Calculated properties

Compound	Symmetry	Theory	Result
CaCoCmO4	I4mm	r2SCAN+U	electron density-of-states effective mass 2.3 m_0; N_c at 300 K 8.5e+19 per cm³; spacing of the two lowest conduction bands in the spin channel of the CBM 0.61 eV; effective mass (holes) 3.7 m_0; valence-band density-of-states effective mass 5.2 m_0; N_V (300 K) 3e+20 per cm³
ZnBeSe2	#115	DFT-r2SCAN	electron density-of-states effective mass 0.27 m_0; N_c at 300 K 3.5e+18 per cm³; spacing of the two lowest CBs 0.14 eV; effective mass (holes) 0.55 m_0; valence-band density-of-states effective mass 1.2 m_0; N_V (300 K) 3.4e+19 per cm³
KMnFeCl6	#149	r2SCAN+U+rVV10	electron density-of-states effective mass 13 m_0; N_c at 300 K 1.1e+21 per cm³; spacing of the two lowest conduction bands in the spin channel of the CBM 0.01 eV; absolute energy difference between the majority- and minority-spin conduction band edges 3.01 eV; effective mass (holes) 9.0 m_0; valence-band density-of-states effective mass 7.4 m_0
RbLi2Br2Cl	#63	r2SCAN+rVV10	electron density-of-states effective mass 0.40 m_0; N_c at 300 K 6.3e+18 per cm³; spacing of the two lowest CBs 0.77 eV; effective mass (holes) 2.7 m_0; valence-band density-of-states effective mass 7.3 m_0; N_V (300 K) 4.9e+20 per cm³
C16H28CoN10O10	#2	r2SCAN+rVV10	electron density-of-states effective mass 16 m_0; N_c at 300 K 1.6e+21 per cm³; spacing of the two lowest conduction bands in the spin channel of the CBM 0.81 eV; absolute energy difference between the majority- and minority-spin conduction band edges 0.82 eV; valence-band density-of-states effective mass 15 m_0; N_V (300 K) 1.5e+21 per cm³
Tb2Ge2O7	P41212	DFT-r2SCAN	electron density-of-states effective mass 0.45 m_0; N_c at 300 K 7.6e+18 per cm³; spacing of the two lowest CBs 1.08 eV; effective mass (holes) 11 m_0; valence-band density-of-states effective mass 18 m_0; N_V (300 K) 1.9e+21 per cm³
C28H24Cu2N6O12	#2	r2SCAN+rVV10	electron density-of-states effective mass 19 m_0; N_c at 300 K 2e+21 per cm³; spacing of the two lowest conduction bands in the spin channel of the CBM 0.44 eV; effective mass (holes) 16 m_0; valence-band density-of-states effective mass 8.0 m_0; N_V (300 K) 5.7e+20 per cm³
KRuHCl6	#2	r2SCAN+rVV10	electron density-of-states effective mass 6.3 m_0; N_c at 300 K 4e+20 per cm³; spacing of the two lowest conduction bands in the spin channel of the CBM 0.17 eV; effective mass (holes) 10 m_0; valence-band density-of-states effective mass 12 m_0; N_V (300 K) 1.1e+21 per cm³
C17H9ClO3	#2	r2SCAN+rVV10	electron density-of-states effective mass 6.7 m_0; N_c at 300 K 4.4e+20 per cm³; spacing of the two lowest CBs 0.05 eV; effective mass (holes) 8.6 m_0; valence-band density-of-states effective mass 12 m_0; N_V (300 K) 1e+21 per cm³
LiSrLaF6	P3	DFT-r2SCAN	electron density-of-states effective mass 42 m_0; N_c at 300 K 6.9e+21 per cm³; spacing of the two lowest CBs 0.04 eV; effective mass (holes) 4.7 m_0; valence-band density-of-states effective mass 5.1 m_0; N_V (300 K) 2.9e+20 per cm³
BeSiSb2	#122	r2SCAN+rVV10	electron density-of-states effective mass 0.53 m_0; N_c at 300 K 9.8e+18 per cm³; spacing of the two lowest CBs 0.00 eV; effective mass (holes) 0.26 m_0; valence-band density-of-states effective mass 0.86 m_0; N_V (300 K) 2e+19 per cm³
Ca2(SO4)2·H2O	C2	DFT-r2SCAN	electron density-of-states effective mass 0.58 m_0; N_c at 300 K 1.1e+19 per cm³; spacing of the two lowest CBs 0.95 eV; effective mass (holes) 28 m_0; valence-band density-of-states effective mass 17 m_0; N_V (300 K) 1.8e+21 per cm³
HfCl2F2	#13	r2SCAN+rVV10	electron density-of-states effective mass 2.6 m_0; N_c at 300 K 1.1e+20 per cm³; spacing of the two lowest CBs 0.09 eV; effective mass (holes) 3.4 m_0; valence-band density-of-states effective mass 11 m_0; N_V (300 K) 9.3e+20 per cm³
Sr2B5O9(OH)·H2O	#1	DFT-r2SCAN	electron density-of-states effective mass 0.60 m_0; N_c at 300 K 1.2e+19 per cm³; spacing of the two lowest CBs 0.74 eV; effective mass (holes) 11 m_0; valence-band density-of-states effective mass 10 m_0; N_V (300 K) 8e+20 per cm³
Mg3Si9B36C	#160	DFT-r2SCAN	electron density-of-states effective mass 0.94 m_0; N_c at 300 K 2.3e+19 per cm³; spacing of the two lowest CBs 0.52 eV; effective mass (holes) 0.95 m_0; valence-band density-of-states effective mass 2.2 m_0; N_V (300 K) 8.4e+19 per cm³
RbGeBr2F	#11	r2SCAN+rVV10	electron density-of-states effective mass 0.83 m_0; N_c at 300 K 1.9e+19 per cm³; spacing of the two lowest CBs 0.55 eV; effective mass (holes) 2.6 m_0; valence-band density-of-states effective mass 6.7 m_0; N_V (300 K) 4.3e+20 per cm³